First-principles data

Formula & Symmetry & Method & Vibrationally corrected PBEsol equilibrium volume at 300 K [Å³ per atom] \\
\hline
YbCuAs & P63/mmc & PBEsol, at 300 K with vibrations & 18.59 \\
Tb$_{2}$GeTe & R$\bar{3}$m & PBEsol, at 300 K with vibrations & 26.90 \\
NbB2 & I41/amd & PBEsol, at 300 K with vibrations & 9.18 \\
Dy$_{2}$CuP$_{2}$ & P6$_{3}$/mmc & PBEsol, at 300 K with vibrations & 18.86 \\
Ga$_{10}$NiLa$_{2}$ & I4/mmm & PBEsol, at 300 K with vibrations & 18.77 \\
MgTi2CN2 & P-3m1 & PBEsol, at 300 K with vibrations & 9.89 \\
KAu2Si2 & I4/mmm & PBEsol, at 300 K with vibrations & 20.09 \\
TaSb & P$\bar{6}$m2 & PBEsol, at 300 K with vibrations & 20.63 \\
Zr$_{3}$B$_{4}$C & R$\bar{3}$m & PBEsol, at 300 K with vibrations & 10.85 \\
ZrZnN$_{2}$ & P6$_{3}$/mmc & PBEsol, at 300 K with vibrations & 13.99 \\
NbLuC$_{2}$ & R$\bar{3}$m & PBEsol, at 300 K with vibrations & 12.31 \\
Tb2W2C3 & C2/m & PBEsol, at 300 K with vibrations & 14.65 \\
Ca$_{3}$NaSbO$_{6}$ & R$\bar{3}$c & PBEsol, at 300 K with vibrations & 13.08 \\
Cd$_{2}$Au$_{4}$Ba & Pnnm & PBEsol, at 300 K with vibrations & 22.30 \\
CuHf$_{5}$Sb$_{3}$ & P6$_{3}$/mcm & PBEsol, at 300 K with vibrations & 19.79 \\
Ru$_{2}$PrB$_{2}$ & Fddd & PBEsol, at 300 K with vibrations & 14.75 \\